Computed values

formula; symmetry; case; functional; remark; result
ZrMnCoPb; F-43m; -; PBEsol+DMFT; "not the ground state; doubtful: the result may owe much to the strain of another method's geometry"; "largest lasting magnetic moment of any d shell in the paramagnetic regime 3.061 Bohr magnetons; maximum equal-time d-shell moment 3.284 Bohr magnetons"
MgCdScN; #10; superlattice, 1/1 stacking; LDA; -; near-Fermi-level density of states (DOS, window half-width ≈ 0.4 eV) 0.732 states/eV per atom
NiPdB; #125; superlattice, 2/2 stacking; MACE-MPA-0 (machine-learned potential); -; E_f -0.15 eV atom⁻¹
Ni₂Sn₂Al; #164; -; r2SCAN-L; doubtful: it includes the strain energy of another functional's geometry; E_f -0.17 eV atom⁻¹